{"formula": "LiAu3", "sg": "P63/mmc", "xc": "PW91", "density of states within about 0.4 eV of the Fermi energy [states/eV per atom]": 0.222}
{"formula": "LaPd2Sb2", "sg": "P4/nmm", "xc": "r2SCAN meta-GGA", "density of states within about 0.4 eV of the Fermi energy [states/eV per atom]": 0.387}
{"formula": "TiSiGe2", "sg": "P-4m2", "case": "1/1 SL", "xc": "r2SCAN meta-GGA", "density of states within about 0.4 eV of the Fermi energy [states/eV per atom]": 0.389}
{"formula": "fcc Ir", "sg": "Fm-3m", "xc": "AM05", "density of states within about 0.4 eV of the Fermi energy [states/eV per atom]": 0.987}
{"formula": "PtAg2Au2", "sg": "P2/c", "case": "2/2 SL", "xc": "DFT (PBE)", "density of states within about 0.4 eV of the Fermi energy [states/eV per atom]": 0.377}
{"formula": "Sr2CuO2Te", "sg": "P4/mmm", "xc": "WC", "density of states within about 0.4 eV of the Fermi energy [states/eV per atom]": 0.271}
{"formula": "HfZrTa2S8", "sg": "P2/m", "xc": "r²SCAN+rVV10", "density of states within about 0.4 eV of the Fermi energy [states/eV per atom]": 0.335}
{"formula": "CoNiSSe", "sg": "P-6m2", "case": "2/2 SL", "xc": "DFT (PBE)", "density of states within about 0.4 eV of the Fermi energy [states/eV per atom]": 0.874, "DOS spin polarization near EF [%]": -3.52, "highest spin magnetic moment among all atomic sites [Bohr magnetons]": 0.218}
{"formula": "rocksalt CdO", "xc": "DFT (PBE)", "remark": "doubtful: the average over energy may be far from the value at the Fermi level itself, and can even change the other way", "density of states within about 0.4 eV of the Fermi energy [states/eV per atom]": 0.043}
{"formula": "Rh", "xc": "AM05", "density of states within about 0.4 eV of the Fermi energy [states/eV per atom]": 1.334}
{"formula": "ScNbRu2", "sg": "Fm-3m", "xc": "DFT (PBEsol)", "density of states within about 0.4 eV of the Fermi energy [states/eV per atom]": 0.286}
{"formula": "MnCoPtNi", "sg": "Pmmm", "xc": "DFT (PBE)", "density of states within about 0.4 eV of the Fermi energy [states/eV per atom]": 1.186, "DOS spin polarization near EF [%]": -7.93, "highest spin magnetic moment among all atomic sites [Bohr magnetons]": 3.236}